DFT results

formula; space group; case; functional; remark; result
triclinic AlHf2O3; P-1, triclinic; -; r2SCAN; -; "calculated density 9.04 g/cm3; energy relative to competing phases 116 meV atom⁻¹; cohesive energy per atom 7.00 eV per atom; N(EF) 0.11 per eV per atom"
rhombohedral Ti2Fe2CuSb2; R3m, rhombohedral; double counting: fixed, bands: r2scan, kelvin: 600; r²SCAN+DMFT at 600 K with a fixed double counting, paramagnetic; -; "band gap of the paramagnetic state from DMFT 0.0 eV; largest long-time local moment (z component, paramagnetic DMFT) 0.57 μ_B; largest single-axis instantaneous local moment from dynamical mean-field theory 1.77 μ_B"
rhombohedral Cd3In2S6; R3, rhombohedral; -; r²SCAN+rVV10; -; cell volume per atom 25.7 A^3/atom
rhombohedral Ni3Fe6TeO15; R3c, rhombohedral; -; r²SCAN+U; -; cell volume per atom 10.3 A^3/atom
monoclinic BaRh2SiS6; P2_1/c, monoclinic; -; r2SCAN; -; "calculated density 4.21 g/cm3; energy relative to competing phases 61 meV atom⁻¹; cohesive energy per atom 4.57 eV per atom"
hexagonal Ba2CaY2C3; P6_3/mmc, hexagonal; -; r2SCAN; -; "maximum magnetic moment on an individual atom 0.09 μ_B; saturation magnetic polarisation Js 0.00 T; spin polarization ratio at the Fermi energy (absolute value) 0.00 %; energy change from FM to the most stable non-FM ordering -32 meV per magnetic atom"
Hg2AuGaTe4; I-42m; (101) surface; r²SCAN+rVV10; perhaps lowered by a distortion; surface energy γ 0.28 J m⁻²
hexagonal HfTa4C4As; P6_3/mmc, hexagonal; -; r2SCAN; -; cell volume per atom 12.5 A^3/atom